DFT results

Ti2Nb3Fe in R-3m by DFT-PBEsol -> B0 167 GPa
NaIrSe2 in R-3m by DFT-PBEsol -> B0 60 GPa
GaAuBi2 in R3m by hybrid DFT (HSE06) -> B0 44 GPa
MgZn2S2Te in P3m1 by PET-MAD-S 1.6+D3(BJ) (machine-learned potential) -> B0 60 GPa